Computed values

Task: estimate the r²SCAN result for monoclinic Ge2SiN4 in #9 (-3% strain applied along the [010] axis).
Answer: mean electron mass 0.32 electron masses

Task: estimate the GGA-PBEsol result for monoclinic SnGeSi2O8 in #5 (+0.8% strain applied along the [100] axis).
Answer: mean electron mass 0.61 electron masses

Task: estimate the GGA-PBEsol result for tetragonal Ba2SnTiO6 in #123 ((110) biaxial strain, ε = -1%) (remark: doubtful).
Answer: mean electron mass 0.65 electron masses

Task: estimate the GGA-PBE result for rhombohedral InGaO3 in #161.
Answer: mean electron mass 0.16 electron masses